DFT results

Q: What does LDA give for tetragonal Cs₄NaLi₃Se₄ (I4̄2m, #121)?
A: The hole mass (harmonic mean over directions) is 0.908 m_e and the energy of mixing from CsNaSe and CsLiSe in the P4/nmm structure is 10.13 meV/atom.

Q: What does PBEsol give for orthorhombic Rb₃Ag₂I₅ (Immm, #71)?
A: The hole mass (harmonic mean over directions) is 0.745 m_e, the shear modulus (Hill average) is 6.68 GPa, the Young's modulus (Hill average) is 17.56 GPa, the Poisson's ratio (Hill average) is 0.315 and the longitudinal speed of sound in a polycrystal is 2.257 km/s.

Q: What does r2SCAN+SOC give for Ag2ZnSiS2TeSe (Cm)?
A: The hole mass (harmonic mean over directions) is 0.582 m_e.

Q: What does BEEF-vdW give for cubic BaSrTlTaO₆ (F4̄3m, #216) (remark: doubtful)?
A: The hole mass (harmonic mean over directions) is 1.520 m_e.